First-principles data

[TASK] Al4P3As (P-4m2), ε_biax = +2% in the (001) plane: calculated VBM–CBM gap = 2.22 eV
[PET-OMat-S (machine-learned potential)] NbNiGe (P6_3mc): volume = 14.7 Å^3/atom